Calculations on the reaction Ru(EtCp)2 → Ru(EtCp)* + EtCp* (Ru(EtCp)2 = bis(ethylcyclopentadienyl)ruthenium) at a full inhibitor layer of butyltrihydroxysilane (bound by Si(nBu)(OH)3 → SiC4H11O3* + ½ H2; 5.4 per nm²) on Cu(111) (clean surface) (1.48 nm² slab cell, gas phase at 10 Pa) with transition-state theory on r²SCAN+rVV10 (remark: not checked against measurements; a surface atom is drawn up, over an unknown barrier; from a constrained structure, not a true saddle; the reference layer relaxed to a lower form; with estimated vibrations) yield a log10 A (s⁻¹), reaction from the adsorbed state, 250 °C of 13.9 and a log10 of the forward rate constant from the adsorbed state (s⁻¹) at 250 °C of -30.8.
Calculations on the reaction [C6H6N]* + MoO2Cl2 → Cl* + [C6H6N]MoO2Cl at a full inhibitor layer of aniline (bound by aniline → C6H6N* + H*; 1.7 per nm²) on pristine amorphous HfO2 (1.19 nm² slab cell, gas phase at 10 Pa) with transition-state theory on r²SCAN+rVV10 (remark: not checked against measurements; from a constrained structure, not a true saddle; one patch of a glass that a learned potential made; the true top may be higher; with estimated vibrations) yield a log10 A (s⁻¹), reaction from the adsorbed state, 400 °C of 13.2.
Calculations on the reaction Mo(cht)(CO)3 → Mo(cht)(CO)2* + CO* (Mo(cht)(CO)3 = tricarbonyl(cycloheptatriene)molybdenum) at a full inhibitor layer of 3-hexyne (bound by hexyne → C6H9* + ½ H2; 2.8 per nm²) on clean TiN(100) surface (1.78 nm² slab cell, gas phase at 10 Pa) with transition-state theory on r²SCAN+rVV10 (remark: not checked against measurements; from a constrained structure, not a true saddle; with estimated vibrations) yield a log10 A (s⁻¹), reaction from the adsorbed state, 250 °C of 10.8 and a log10 of the forward rate constant from the adsorbed state (s⁻¹) at 250 °C of -6.2.
Calculations on the reaction [C2H5S]* + HfCl4 → Cl* + [C2H5S]HfCl3 at a full inhibitor layer of diethyl disulfide (bound by Et2S2 → 2 C2H5S*; 2.7 per nm²) on W(110) (clean surface) (1.48 nm² slab cell, gas phase at 10 Pa) with transition-state theory on r²SCAN+rVV10 (remark: not checked against measurements; from a constrained structure, not a true saddle; with estimated vibrations) yield a log10 A (s⁻¹), reaction from the adsorbed state, 250 °C of 11.3.
Calculations on the reaction HfCl4 → HfCl3* + Cl* at a full inhibitor layer of CF3COOH (bound by CF3COOH → C2O2F3* + ½ H2; 6.3 per nm²), less one molecule per cell, on Ru(0001) (clean surface) (1.57 nm² slab cell, gas phase at 10 Pa) with transition-state theory on r²SCAN+rVV10 (remark: not checked against measurements; from a constrained structure, not a true saddle; includes a rearrangement of the surface; the inhibitors move aside, over an unknown barrier; the top may be a constrained point on the way into the layer; with estimated vibrations) yield a log10 A (s⁻¹), reaction from the adsorbed state, 250 °C of 12.4.